DFT results

* NbScSrBaO6 (Cm, #8), +0.5% biaxial strain in the (001) plane: r2SCAN strain energy per atom 0.648 meV/atom, average of the two in-plane principal stresses (tension taken as positive) 1.528 GPa
* SnZnCu2S4 (I-4, #82), +2% uniaxial strain along [001]: SevenNet-l3i5 (machine-learned potential) strain energy per atom 1.002 meV/atom, stress along the uniaxial loading direction (positive for tension) 0.801 GPa
* SiC (Imm2), +1.6% biaxial strain in the (100) plane: r2SCAN strain energy per atom 9.303 meV/atom, average of the two in-plane principal stresses (tension taken as positive) 8.363 GPa
* Al3NAs2 (I-4m2), -1.5% uniaxial strain along [110]: AM05 strain energy per atom 1.423 meV/atom, stress along the uniaxial loading direction (positive for tension) -1.675 GPa